First-principles data

Task: estimate the rVV10 result for beta-V2O5 (space group P21/m) (+2.4% biaxial strain in the (001) plane).
Answer: lowest zone-center optical phonon frequency (negative if imaginary) 57.53 cm^-1

Task: estimate the r²SCAN+D3(BJ)-ATM result for thortveitite (Sc2Si2O7) (space group No. 12) (+3% biaxial strain in the (100) plane, other dimensions held).
Answer: lowest zone-center optical phonon frequency (negative if imaginary) 146.0 cm^-1, mean clamped-ion dielectric constant 3.340 and directionally averaged long-wavelength refractive index 1.828
As measured, unstrained Sc2Si2O7 (thortveitite, C2/m) has a refractive index of 1.756 (single crystal, at 589 nm, least principal value).

Task: estimate the PBEsol result for HfNb2C (space group No. 65).
Answer: lowest zone-center optical phonon frequency (negative if imaginary) 119.8 cm^-1

Task: estimate the PET-OMAD-S (machine-learned potential) result for Ga3Al2BAs6 (space group P3m1) (-0.8% biaxial strain in the (0001) plane).
Answer: lowest zone-center optical phonon frequency (negative if imaginary) 38.17 cm^-1

Q: What does rVV10 give for ZrMo2Se8 (space group No. 164)?
A: The lowest zone-center optical phonon frequency (negative if imaginary) is -31.38 cm^-1.

Q: What does MACE-MPA-0+D3(BJ) (machine-learned potential) give for ordered In0.2Ga0.8As0.4Sb0.6 (space group No. 44) (-1% biaxial strain in the (001) plane)?
A: The lowest zone-center optical phonon frequency (negative if imaginary) is 39.58 cm^-1.

Q: What does CHGNet 0.3.0 (machine-learned potential) give for Ir4Cu3 (space group No. 146) (at 20 GPa)?
A: The lowest zone-center optical phonon frequency (negative if imaginary) is 28.25 cm^-1.

Task: estimate the PET-OMat-S (machine-learned potential) result for TaCrSiC3 (space group No. 156) (on the lattice of TaMoSiC3).
Answer: lowest zone-center optical phonon frequency (negative if imaginary) 82.30 cm^-1